gaseous SiO(OH), name: hydroxooxosilicon
functional: r2SCAN-D4//ωB97X-D3(BJ)
remark: not checked against measurements
vertical ionization energy: 10.31 eV
adiabatic ionization energy: 9.28 eV
vertical electron affinity: 1.96 eV
adiabatic electron affinity: 2.32 eV
anion vertical detachment energy: 2.65 eV

gaseous IrCl(PF3), name: chloro(trifluorophosphine)iridium
functional: ωB97M-V//ωB97X-D3(BJ)
remark: not checked against measurements; not a one-electron transition, so may not be a spectrum's first strong band
vertical ionization energy: 9.77 eV

gaseous MoF3Cl3, name: trichlorotrifluoromolybdenum
functional: B2GP-PLYP-D3(BJ)//ωB97X-D3(BJ)
remark: not checked against measurements; spin-contaminated
vertical ionization energy: 11.82 eV

gaseous AlMe2(OCH2CF3), name: dimethyl(2,2,2-trifluoroethoxo)aluminium
functional: r2SCAN-D4//ωB97X-D3(BJ)
remark: not checked against measurements
vertical ionization energy: 9.49 eV
adiabatic ionization energy (the cation is rearranged): 8.53 eV
adiabatic electron affinity: 0.36 eV
anion vertical detachment energy: 1.26 eV

gaseous HfF2, name: hafnium difluoride
functional: PBE0-D3(BJ)//ωB97X-D3(BJ)
remark: not checked against measurements; the spin-orbit correction may lower a closed shell slightly too much
vertical ionization energy: 7.84 eV
adiabatic ionization energy: 7.52 eV
vertical electron affinity: 0.87 eV
adiabatic electron affinity: 0.91 eV

gaseous Ge(OH)(acac), name: (acetylacetonato)(hydroxo)germanium
functional: r2SCAN-D4//ωB97X-D3(BJ)
remark: not checked against measurements
vertical ionization energy: 8.41 eV
adiabatic ionization energy: 7.82 eV
vertical electron affinity: 0.17 eV
adiabatic electron affinity: 0.75 eV
anion vertical detachment energy: 1.12 eV

gaseous CoCl2(PH3), name: dichloro(phosphine)cobalt
functional: ωB97M-V//ωB97X-D3(BJ)
remark: not checked against measurements
vertical ionization energy: 9.59 eV
vertical electron affinity: 1.88 eV
adiabatic electron affinity: 2.12 eV
anion vertical detachment energy: 2.45 eV

gaseous Ti(C5Me5)(OMe)2, name: dimethoxo(pentamethylcyclopentadienyl)titanium
functional: B2GP-PLYP-D3(BJ)//ωB97X-D3(BJ)
remark: not checked against measurements
vertical ionization energy: 5.73 eV
adiabatic ionization energy: 5.62 eV

gaseous In(OAc)2, name: bis(acetato)indium
functional: r2SCAN-D4//ωB97X-D3(BJ)
remark: not checked against measurements
vertical ionization energy: 8.03 eV
adiabatic ionization energy: 6.98 eV
vertical electron affinity: 1.68 eV
adiabatic electron affinity: 2.47 eV
anion vertical detachment energy: 3.11 eV

gaseous MoH(CO)3, name: tricarbonylhydridomolybdenum
functional: B2GP-PLYP-D3(BJ)//ωB97X-D3(BJ)
remark: not checked against measurements
vertical ionization energy: 8.25 eV
adiabatic ionization energy: 7.24 eV
vertical electron affinity: 2.48 eV
adiabatic electron affinity: 3.22 eV
anion vertical detachment energy: 3.60 eV

gaseous AlMeI2, name: diiodo(methyl)aluminium
functional: CCSD(T)//ωB97X-D3(BJ)
vertical ionization energy: 9.52 eV
adiabatic ionization energy: 9.20 eV

gaseous SeBr2, name: selenium dibromide
functional: CCSD(T)//ωB97X-D3(BJ)
remark: not checked against measurements
vertical ionization energy: 9.02 eV
adiabatic ionization energy: 8.99 eV
vertical electron affinity: 1.03 eV
adiabatic electron affinity: 2.45 eV
anion vertical detachment energy: 3.65 eV

gaseous Ti(O)H2, name: dihydridooxotitanium
functional: B2GP-PLYP-D3(BJ)//ωB97X-D3(BJ)
remark: not checked against measurements
vertical ionization energy: 10.41 eV
adiabatic ionization energy (the cation is rearranged): 7.48 eV
vertical electron affinity: 1.11 eV
adiabatic electron affinity: 1.54 eV
anion vertical detachment energy: 1.76 eV

gaseous Si(SiCl3)Cl2, name: dichloro(trichlorosilyl)silicon
functional: CCSD(T)//ωB97X-D3(BJ)
remark: not checked against measurements
vertical ionization energy: 8.57 eV
vertical electron affinity: 2.23 eV
adiabatic electron affinity: 3.13 eV
anion vertical detachment energy: 3.86 eV

gaseous SiH(OMe)3, name: trimethoxysilane
functional: PBE0-D3(BJ)//ωB97X-D3(BJ)
remark: not checked against measurements
vertical ionization energy: 10.07 eV
adiabatic ionization energy: 9.49 eV

gaseous Mo(PF3)2, name: bis(trifluorophosphine)molybdenum
functional: PBE0-D3(BJ)//ωB97X-D3(BJ)
remark: not checked against measurements; a ground state's spin is unsure
vertical ionization energy: 7.62 eV
adiabatic ionization energy: 6.74 eV
vertical electron affinity: 1.34 eV
adiabatic electron affinity: 1.78 eV